{"compound": "amorphous Hf33.33O66.67", "system": "Se-for-O substitution", "method": "hybrid DFT (HSE06)", "remark": "this method missed its lab check; a learned potential made the glass", "standard deviation over sites of the vertical charge transition level above the VBM, charge +2 to +1 [eV]": 0.30, "standard deviation over sites of the vertical charge transition level above the VBM, charge +1 to +2 [eV]": 0.27, "standard deviation over sites of the vertical charge transition level above the VBM, charge +1 to 0 [eV]": 0.24, "standard deviation over sites of the vertical charge transition level above the VBM, charge 0 to +1 [eV]": 0.21, "standard deviation over sites of the vertical charge transition level above the VBM, charge -1 to 0 [eV]": 0.55}